Simulation summary

Compound & Symmetry & Case & Theory & Remark & Result & observed \\
\hline
SnSi2 & I41/amd & -0.8% biaxial strain in the (110) plane & PBEsol on HSE06 bands with spin–orbit coupling & doubtful & electron mobility at 300 K (mean over directions) 1399 cm²/(V s); electron mobility at 300 K (in the strained plane, on average) 1235 cm²/(V s) & - \\
GaScYN$_{3}$ & P3m1 & ε_[1$\bar{1}$00] = +0.5%, uniaxial & PBEsol on HSE06 bands with spin–orbit coupling & - & electron mobility at 300 K (mean over directions) 269.9 cm²/(V s); electron mobility at 300 K (along the stress) 251.9 cm²/(V s); electron mobility at 300 K (across the stress, on average) 278.9 cm²/(V s); hole mobility at 300 K (mean over directions) 129.2 cm²/(V s); hole mobility at 300 K (along the stress) 56.77 cm²/(V s); hole mobility at 300 K (across the stress, on average) 165.4 cm²/(V s) & - \\
B3 beryllium sulphide & - & (001) biaxial strain, ε = -3% & PBEsol on HSE06 bands with spin–orbit coupling & - & electron mobility at 300 K (mean over directions) 699.1 cm²/(V s); electron mobility at 300 K (in the strained plane, on average) 606.3 cm²/(V s); electron mobility at 300 K (normal to the strained plane) 884.8 cm²/(V s); hole mobility at 300 K (mean over directions) 257.9 cm²/(V s); hole mobility at 300 K (in the strained plane, on average) 250.4 cm²/(V s); hole mobility at 300 K (normal to the strained plane) 272.8 cm²/(V s) & - \\
rock-salt magnesium selenide & - & (110) biaxial strain, ε = +1.5% & PBEsol on HSE06 bands with spin–orbit coupling & - & electron mobility at 300 K (mean over directions) 129.6 cm²/(V s); electron mobility at 300 K (in the strained plane, on average) 132.0 cm²/(V s); electron mobility at 300 K (normal to the strained plane) 124.7 cm²/(V s); hole mobility at 300 K (mean over directions) 30.23 cm²/(V s); hole mobility at 300 K (in the strained plane, on average) 19.01 cm²/(V s); hole mobility at 300 K (normal to the strained plane) 52.66 cm²/(V s) & - \\
AlBP$_{2}$ & P3m1 & pressure: 5 GPa & PBEsol on HSE06 bands with spin–orbit coupling & - & electron mobility at 300 K (mean over directions) 707.2 cm²/(V s); electron mobility at 300 K (in the basal plane) 635.4 cm²/(V s); electron mobility at 300 K (along c) 850.8 cm²/(V s); hole mobility at 300 K (mean over directions) 342.7 cm²/(V s); hole mobility at 300 K (in the basal plane) 418.1 cm²/(V s); hole mobility at 300 K (along c) 192.1 cm²/(V s) & - \\
CuPt-ordered GaP$_{0.5}$As$_{0.5}$ & - & (0001) biaxial strain, ε = +0.5% & PBEsol on HSE06 bands with spin–orbit coupling & - & electron mobility at 300 K (mean over directions) 1777 cm²/(V s); electron mobility at 300 K (in the strained plane, on average) 2099 cm²/(V s); hole mobility at 300 K (mean over directions) 392.7 cm²/(V s); hole mobility at 300 K (in the strained plane, on average) 498.2 cm²/(V s) & GaP0.5As0.5 (alloy, F-43m): electron mobility 250 cm²/(V s) (single crystal, film, 1.5e+17 carriers per cm³, 300 K, epitaxial, n-type, Se, Te or Sn doped) \\
Ga$_{3}$BN$_{2}$P$_{2}$ & P$\bar{4}$m2 & - & PBEsol on HSE06 bands with spin–orbit coupling & - & electron mobility at 300 K (mean over directions) 1204 cm²/(V s); electron mobility at 300 K (in the basal plane) 1127 cm²/(V s); electron mobility at 300 K (along c) 1358 cm²/(V s); hole mobility at 300 K (mean over directions) 77.14 cm²/(V s); hole mobility at 300 K (in the basal plane) 109.0 cm²/(V s); hole mobility at 300 K (along c) 13.50 cm²/(V s) & - \\
AuNaH$_{2}$ & R$\bar{3}$m & - & PBEsol on HSE06 bands with spin–orbit coupling & - & electron mobility at 300 K (mean over directions) 105.3 cm²/(V s); electron mobility at 300 K (in the basal plane) 141.1 cm²/(V s); electron mobility at 300 K (along c) 33.79 cm²/(V s) & - \\
ordered Mg$_{0.5}$Zn$_{0.5}$O & P$\bar{4}$m2 & (001) biaxial strain, ε = -3% & PBEsol on HSE06 bands with spin–orbit coupling & - & electron mobility at 300 K (mean over directions) 185.9 cm²/(V s); electron mobility at 300 K (in the strained plane, on average) 187.1 cm²/(V s); electron mobility at 300 K (normal to the strained plane) 183.5 cm²/(V s) & - \\
PbSr$_{2}$S$_{3}$ & P$\bar{3}$m1 & - & PBEsol on HSE06 bands with spin–orbit coupling & - & electron mobility at 300 K (mean over directions) 43.65 cm²/(V s); electron mobility at 300 K (in the basal plane) 53.17 cm²/(V s); electron mobility at 300 K (along c) 24.60 cm²/(V s) & - \\
PtCa$_{2}$Se & R$\bar{3}$m & - & PBEsol on HSE06 bands with spin–orbit coupling & - & electron mobility at 300 K (mean over directions) 299.4 cm²/(V s); electron mobility at 300 K (in the basal plane) 341.0 cm²/(V s); electron mobility at 300 K (along c) 216.0 cm²/(V s); hole mobility at 300 K (mean over directions) 90.04 cm²/(V s); hole mobility at 300 K (in the basal plane) 57.30 cm²/(V s); hole mobility at 300 K (along c) 155.5 cm²/(V s) & - \\
B$_{4}$P$_{3}$Sb & Amm2 & ε_[100] = +1.5%, uniaxial & PBEsol on HSE06 bands with spin–orbit coupling & doubtful & electron mobility at 300 K (mean over directions) 1199 cm²/(V s); electron mobility at 300 K (along the stress) 1905 cm²/(V s); electron mobility at 300 K (across the stress, on average) 846.8 cm²/(V s); hole mobility at 300 K (mean over directions) 2209 cm²/(V s); hole mobility at 300 K (along the stress) 3954 cm²/(V s); hole mobility at 300 K (across the stress, on average) 1337 cm²/(V s) & - \\
ordered Ga$_{0.5}$Al$_{0.5}$N & Pmn2$_{1}$ & - & PBEsol on HSE06 bands with spin–orbit coupling & - & electron mobility at 300 K (mean over directions) 915.3 cm²/(V s); electron mobility at 300 K (in the strained plane, on average) 1006 cm²/(V s); electron mobility at 300 K (normal to the strained plane) 734.5 cm²/(V s); hole mobility at 300 K (mean over directions) 62.24 cm²/(V s); hole mobility at 300 K (in the strained plane, on average) 77.66 cm²/(V s); hole mobility at 300 K (normal to the strained plane) 31.40 cm²/(V s) & Ga0.5Al0.5N (alloy, P63mc): electron mobility 74 cm²/(V s) (film, 4.4e+18 carriers per cm³, n-type, Si-In co-doped); Ga0.5Al0.5N (alloy, wurtzite, P63mc): hole mobility 2.7 cm²/(V s) (film, 2.2e+17 carriers per cm³, p-type, Mg-doped, on AlN/sapphire template) \\
MgHfN2 & R-3m & at 5 GPa & PBEsol on HSE06 bands with spin–orbit coupling & - & electron mobility at 300 K (mean over directions) 306.2 cm²/(V s); electron mobility at 300 K (in the basal plane) 312.4 cm²/(V s); electron mobility at 300 K (along c) 293.9 cm²/(V s); hole mobility at 300 K (mean over directions) 96.69 cm²/(V s); hole mobility at 300 K (in the basal plane) 112.6 cm²/(V s); hole mobility at 300 K (along c) 64.83 cm²/(V s) & - \\
B$_{4}$PAsSb$_{2}$ & I$\bar{4}$2m & - & PBEsol on HSE06 bands with spin–orbit coupling & doubtful & electron mobility at 300 K (mean over directions) 844.3 cm²/(V s); electron mobility at 300 K (in the basal plane) 1176 cm²/(V s); electron mobility at 300 K (along c) 180.9 cm²/(V s); electron mobility at 300 K (in the strained plane, on average) 1176 cm²/(V s); electron mobility at 300 K (normal to the strained plane) 180.9 cm²/(V s); hole mobility at 300 K (mean over directions) 4380 cm²/(V s) & - \\
BiKTe$_{2}$ & R$\bar{3}$m & - & PBEsol on HSE06 bands with spin–orbit coupling & - & electron mobility at 300 K (mean over directions) 152.9 cm²/(V s); electron mobility at 300 K (in the basal plane) 209.4 cm²/(V s); electron mobility at 300 K (along c) 40.04 cm²/(V s) & - \\